| crystal | space group | system | method | remark | result |
|---|---|---|---|---|---|
| alpha-alumina | - | Se atom occupying an O lattice site (SeO), net spin 0 μB at charge +4 and 1 μB at charge +3 | HISS | it has rearranged away from the named sites; one charge is never the lowest (negative U); an unsure charge correction; such values missed their lab check | energy released on relaxing charge state +4 from the equilibrium geometry of charge state +3 to its own 2.32 eV; electron–phonon coupling strength (Huang–Rhys factor) in charge state +4, from the geometry of charge state +3 46; energy of the effective phonon mode at charge +4, 1D configuration coordinate for the +4/+3 transition 45 meV; energy released on relaxing charge state +3 from the equilibrium geometry of charge state +4 to its own 2.15 eV; electron–phonon coupling strength (Huang–Rhys factor) in charge state +3, from the geometry of charge state +4 50; energy of the effective phonon mode at charge +3, 1D configuration coordinate for the +4/+3 transition 38 meV |
| wurtzite GaN | P63mc | interstitial Ni, net spin 2 μB at charge +2 and 1 μB at charge +1 | DD-r2SCAN | such values missed their lab check | energy released on relaxing charge state +2 from the equilibrium geometry of charge state +1 to its own 1.19 eV; energy released on relaxing charge state +1 from the equilibrium geometry of charge state +2 to its own 0.89 eV |
| InGaZnO4 (IGZO) | P2/m, #10 | P atom occupying an O lattice site (PO), with its cations ordered, on the O site with 2 Ga + 2 Zn neighbours at a mean 2.03 Å, net spin 0 μB at charge +1 and 1 μB at charge 0, in a metastable form at charge +1 | r2SCAN | one charge is never the lowest (negative U); such values missed their lab check | energy released on relaxing charge state +1 from the equilibrium geometry of charge state 0 to its own 1.00 eV |
| β-silicon nitride | P63/m, #176 | Re atom occupying a Si lattice site (ReSi), net spin 2 μB at charge +1 and 1 μB at charge 0 | DD-r2SCAN | such values missed their lab check | energy released on relaxing charge state +1 from the equilibrium geometry of charge state 0 to its own 0.66 eV; electron–phonon coupling strength (Huang–Rhys factor) in charge state +1, from the geometry of charge state 0 14; energy of the effective phonon mode at charge +1, 1D configuration coordinate for the +1/0 transition 35 meV; energy released on relaxing charge state 0 from the equilibrium geometry of charge state +1 to its own 0.64 eV; electron–phonon coupling strength (Huang–Rhys factor) in charge state 0, from the geometry of charge state +1 14; energy of the effective phonon mode at charge 0, 1D configuration coordinate for the +1/0 transition 35 meV |
| Si (silicon) | - | Se–Sb complex (SeSi–SbSi), net spin 0 μB at charge +1 and 1 μB at charge 0 | DD-r2SCAN | it has rearranged away from the named sites; such values missed their lab check | energy released on relaxing charge state +1 from the equilibrium geometry of charge state 0 to its own 0.05 eV; electron–phonon coupling strength (Huang–Rhys factor) in charge state +1, from the geometry of charge state 0 2.4; energy of the effective phonon mode at charge +1, 1D configuration coordinate for the +1/0 transition 21 meV; energy released on relaxing charge state 0 from the equilibrium geometry of charge state +1 to its own 0.05 eV; electron–phonon coupling strength (Huang–Rhys factor) in charge state 0, from the geometry of charge state +1 2.2; energy of the effective phonon mode at charge 0, 1D configuration coordinate for the +1/0 transition 21 meV |
| m-hafnium oxide | - | Ta interstitial (Ta_{i}), net spin 1 μB at charge -2 and 0 μB at charge -3 | HISS | one charge is never the lowest (negative U); such values missed their lab check | energy released on relaxing charge state -2 from the equilibrium geometry of charge state -3 to its own 0.74 eV; electron–phonon coupling strength (Huang–Rhys factor) in charge state -2, from the geometry of charge state -3 32; energy of the effective phonon mode at charge -2, 1D configuration coordinate for the -2/-3 transition 16 meV; energy released on relaxing charge state -3 from the equilibrium geometry of charge state -2 to its own 0.99 eV; electron–phonon coupling strength (Huang–Rhys factor) in charge state -3, from the geometry of charge state -2 45; energy of the effective phonon mode at charge -3, 1D configuration coordinate for the -2/-3 transition 17 meV |
| low quartz (silica) | - | N interstitial (N_{i}), net spin 1 μB at charge -2 and 0 μB at charge -3, in a metastable form at charge -3 | r2SCAN | one charge is never the lowest (negative U); an unsure charge correction; such values missed their lab check | energy released on relaxing charge state -2 from the equilibrium geometry of charge state -3 to its own 2.13 eV; energy released on relaxing charge state -3 from the equilibrium geometry of charge state -2 to its own 2.04 eV |
| β-Ga2O3 | C2/m | As on O's site, on the O site with 4 Ga neighbours at a mean 2.01 Å, net spin 0 μB at charge +5 and 1 μB at charge +4 | r2SCAN | it has rearranged away from the named sites; the same atoms are lower as another defect; one charge is never the lowest (negative U); an unsure charge correction; such values missed their lab check | energy released on relaxing charge state +5 from the equilibrium geometry of charge state +4 to its own 1.77 eV; electron–phonon coupling strength (Huang–Rhys factor) in charge state +5, from the geometry of charge state +4 42; energy of the effective phonon mode at charge +5, 1D configuration coordinate for the +5/+4 transition 38 meV; energy of the effective phonon mode at charge +4, 1D configuration coordinate for the +5/+4 transition 29 meV |
| ordered Hf0.5Zr0.5O2 | Pc, #7 | Pt atom occupying a Hf lattice site (PtHf), net spin 1 μB at charge -5 and 0 μB at charge -6 | DD-r2SCAN | it has rearranged away from the named sites; one charge is never the lowest (negative U); an unsure charge correction; such values missed their lab check | energy released on relaxing charge state -5 from the equilibrium geometry of charge state -6 to its own 1.06 eV; electron–phonon coupling strength (Huang–Rhys factor) in charge state -5, from the geometry of charge state -6 36; energy of the effective phonon mode at charge -5, 1D configuration coordinate for the -5/-6 transition 24 meV; energy released on relaxing charge state -6 from the equilibrium geometry of charge state -5 to its own 1.11 eV; electron–phonon coupling strength (Huang–Rhys factor) in charge state -6, from the geometry of charge state -5 38; energy of the effective phonon mode at charge -6, 1D configuration coordinate for the -5/-6 transition 24 meV |
| AlN (aluminum nitride) | - | Si atom occupying an Al lattice site (SiAl), net spin 1 μB at charge 0 and 0 μB at charge -1 | DD-r2SCAN | one charge is never the lowest (negative U); a lower electronic state was found; such values missed their lab check | energy released on relaxing charge state 0 from the equilibrium geometry of charge state -1 to its own 1.98 eV; electron–phonon coupling strength (Huang–Rhys factor) in charge state 0, from the geometry of charge state -1 34; energy of the effective phonon mode at charge 0, 1D configuration coordinate for the 0/-1 transition 55 meV; energy released on relaxing charge state -1 from the equilibrium geometry of charge state 0 to its own 1.44 eV; electron–phonon coupling strength (Huang–Rhys factor) in charge state -1, from the geometry of charge state 0 28; energy of the effective phonon mode at charge -1, 1D configuration coordinate for the 0/-1 transition 47 meV |
| monoclinic ZrO2 | P21/c | In on Zr's site, net spin 1 μB at charge 0 and 0 μB at charge -1 | HSE06 | the same atoms are lower as another defect; from an extrapolated curve; such values missed their lab check | energy released on relaxing charge state 0 from the equilibrium geometry of charge state -1 to its own 1.16 eV; electron–phonon coupling strength (Huang–Rhys factor) in charge state 0, from the geometry of charge state -1 30 |
| 4H-silicon carbide | - | H interstitial (H_{i}), net spin 0 μB at charge +1 and 1 μB at charge 0 | DD-r2SCAN | one charge is never the lowest (negative U); from an extrapolated curve; such values missed their lab check | energy released on relaxing charge state 0 from the equilibrium geometry of charge state +1 to its own 1.62 eV |